DFT results

formula  space group  method  excess enthalpy over a mechanical mixture of P213 CoSi and P213 CoGe [meV atom⁻¹]
Co4Si3Ge  R3  vdW-DF-cx  19.80